Simulation summary

According to r2SCAN on HSE06 geometries, the lithium-scandium pair (Li_i–Sc_Hf) in monoclinic HfO2 (charge +1, spin 1/2, about C1 symmetry, nucleus: O with 1 Li at 2.07 Å, 2 Hf at 2.08 to 2.16 Å and 1 Sc at 2.10 Å, 2.62 Å from the atom with the most spin) (remark: in a test radical the isotropic part was over 25% off the all-electron value) has an isotropic ¹⁷O hyperfine coupling a of -20.1 MHz and an axial ¹⁷O hyperfine coupling b (A∥ = a + 2b) of -17.7 MHz.
At the r2SCAN on HSE06 geometries level, a cobalt atom occupying a titanium lattice site in rutile TiO2 (space group P42/mnm, no. 136) (charge +2, spin 3/2, about Cs symmetry, nucleus: O with 3 Ti at 1.94 to 1.97 Å, 3.31 Å from the atom with the most spin, mean of 2 alike) (remark: a lower, rearranged state exists; in a test radical the isotropic part was over 25% off the all-electron value) shows an isotropic ¹⁷O hyperfine coupling a of -1.41 MHz and an axial ¹⁷O hyperfine coupling b (A∥ = a + 2b) of -1.40 MHz.